PBEsol run on Cs2Na2SIBr [I4mm, #107] finished: theoretical lowest direct bandgap = 2.254 eV
HSE06 run on ordered CdS0.25Se0.5Te0.25 [P-4m2, #115] finished: theoretical lowest direct bandgap = 1.396 eV
RS-DDH run on Ca6SnS8 [Fm-3m, #225] finished: theoretical lowest direct bandgap = 2.632 eV
HSE06 run on BeOsSn [I4mm, #107] finished: theoretical lowest direct bandgap = 1.611 eV, hole conductivity effective mass (directional harmonic mean) = 0.178 m₀